crystal & space group & system & functional & remark & result \\
\hline
intermetallic Ba$_{2}$Ag$_{3}$GaAl$_{4}$ & C222, #21 & La-for-Ba substitution (LaBa), on 1 of 6 sublattice sites & BEEF-vdW & doubtful: it includes the strain energy of another functional's geometry & substitution energy E$_{sub}$ -0.61 eV \\
intermetallic TiPdIn & P$\bar{6}$2m, #189 & - & SevenNet-l3i5 (machine-learned potential) & - & elastic stiffness constant C$_{44}$ 26.37 GPa; VRH Poisson's ratio 0.424; longitudinal sound speed in the polycrystalline material 4.213 km/s; transverse sound velocity v$_{t}$ of the polycrystalline aggregate 1.532 km/s; θ$_{D}$^el 198.3 K \\
Pd2AuBi & Fm-3m & - & HISS & - & DOS near E$_{F}$ (about ±0.2 eV) 0.251 states/eV per atom; mean Fermi velocity ⟨v$_{F}$⟩ 11.48 10⁵ m/s \\
monoclinic NiCo2Se4 & C2/m & (001) surface, 15.8 Å film & r²SCAN & - & ⟨d$_{NN}$⟩ 2.320 Å; height difference between the highest and lowest nuclei in the film 15.30 Å; smallest interatomic separation 2.218 Å \\
technetium phosphide (Tc$_{2}$P$_{3}$) & C2/m, #12 & (100) facet, 20.4 Å thick layer & rVV10 & - & DOS near E$_{F}$ (about ±0.2 eV) 0.393 states/eV per atom \\
dicopper trioxide (Cu$_{2}$O$_{3}$) & Fdd2, #43 & - & GGA-PBEsol & without LO-TO splitting & maximum zone-center phonon frequency (no LO-TO splitting) 625 cm-1 \\
intermetallic HfAuZn$_{4}$ & P6/mmm, #191 & neutral Au antisite on the Hf site (AuHf), 36 atoms per supercell & GGA-PBEsol & - & DOS near E$_{F}$ (about ±0.4 eV) 0.345 states/eV per atom \\
ordered Fe$_{3}$Al$_{1.5}$In$_{0.5}$Si$_{3}$ & P1, #1 & - & r²SCAN & doubtful & hole eff. mass (directional harmonic avg.) 0.566 mₑ \\